Crystal & Symmetry & Case & Functional & Remark & Result \\
\hline
Fe2CaBa3O9 & P-3m1 & - & AM05 & not the ground state & maximum local spin moment 2.236 μ_B \\
InS (indium monosulfide) & R-3m & biaxially strained by -1% in the (0001) plane & r2SCAN+D3(BJ) & - & lowest zone-center optical phonon frequency (negative if imaginary) 48.81 cm⁻¹ \\